First-principles data

r2SCAN+D4 predicts that Ga3AlTeSe3 (space group Cm) has an average volume per atom of 26.4 Å3/atom.
DFT-r2SCAN gives Sc3Os3Ge2Si (space group P-62m) an E_form of -0.84 eV per atom.
r2SCAN+rVV10 predicts that AgCuHgSnTe4 (space group I-4) has an incompressibility of 48 GPa.
DFT-r2SCAN predicts that Lu4Sc9Si2S11 (space group P-1) has a total magnetic moment per atom of 0.00 μ_B/atom.
strained cells' stresses (r2SCAN+rVV10) predicts that TlCuHfSe3 (space group Cmcm) (temperature: 600, carriers: electrons, doping: 19) has a P-wave modulus M as provided to AMSET of 83 GPa.
DFT-HSE06 predicts that Sc2Ni2SnTe (space group P-4m2) (temperature: 300) has a maximum directional lattice thermal conductivity κ_lat at T = 300 K (BTE with HSE06 force constants) of 10.93 W m⁻¹ K⁻¹, a mean lattice contribution to the thermal conductivity at 300 K with all elements monoisotopic (Boltzmann equation, HSE06) of 11.41 W m⁻¹ K⁻¹, a four-phonon scattering fraction for heat-carrying phonons at 300 K (BTE, HSE06) of 4.1 %, a HSE06 BTE mean free path Λ_50 at 50% thermal conductivity accumulation at 300 K of 41.0 nm, a 300 K lattice thermal conductivity (LTC) along a from the Peierls–Boltzmann equation using HSE06 of 10.93 W m⁻¹ K⁻¹ and a phononic thermal conductivity κ_ph parallel to the crystallographic b axis at 300 K from the BTE at the HSE06 level of 10.93 W m⁻¹ K⁻¹.
HSE06+D3 predicts that PF3 (phosphorus trifluoride) (space group P2_13) has a calculated VBM–CBM gap of 7.43 eV.
r2SCAN with the gap of HSE06, with independent particles predicts that Mg3Al4C4S (space group R-3m) has an optical constant k of the film at 633 nm of 0.00 and a refractive index n of the film at 633 nm of 2.66.
r2SCAN+rVV10 predicts that CsYO2 (space group R-3m) has an average volume per atom of 18.2 Å3/atom.
r2SCAN, with independent particles gives Ta2MoCN2 (space group Amm2) an optical constant k of the film at 365 nm of 2.11 and a refractive index n of the film at 365 nm of 3.98.
r2SCAN+U gives Ag2CuO4 (space group I4_1/a) a largest site-resolved magnetic moment of 0.59 Bohr magnetons, a volume magnetization μ_0M of 0.00 T and an energy of the lowest non-ferromagnetic order relative to the ferromagnetic state of -2 meV per magnetic atom.
DFT-r2SCAN gives Gd3Mg2AlSi2O12 (space group I41/acd) an E_form of -3.41 eV per atom.
DFT-r2SCAN predicts that MgAl2SiAs4 (space group P-42m) has an incompressibility of 71 GPa.
a calculation of effective masses (r2SCAN on HSE06's structure, without spin-orbit coupling) predicts that rutile germanium dioxide (space group P4_2/mnm) has an energy separation between the CBM and the opposite-spin conduction band edge of 0.00 eV, a splitting between the lowest and next conduction bands at the conduction band minimum of 4.14 eV, a smallest separation ΔE_min to the next band for near-edge hole states of 0.72 eV, a m_h* along the lightest direction of 1.22 m_0, a m_h* along the heaviest direction of 1.90 m_0 and a depth of the highest opposite-spin valence state below the valence band maximum of 0.00 eV.
the Bethe-Salpeter equation (on r2SCAN's bands) predicts that Bi2Zn3O6 (space group I-43m) (gap: G0W0) has a BSE binding energy of the lowest singlet exciton of 0.336 eV, a splitting between the lowest singlet exciton and the first bright exciton of 111 meV, an energy difference ΔE between the first non-dark singlet state and the lowest singlet state of 111 meV, a total oscillator strength of the lowest bright exciton of 1.87 per nm³ and an oscillator strength of the first bright exciton along its strongest polarization direction of 1.9 per nm³.
DFT-r2SCAN gives ZnTh6S4 (space group Cmcm) a total magnetic moment per atom of 0.00 μ_B/atom.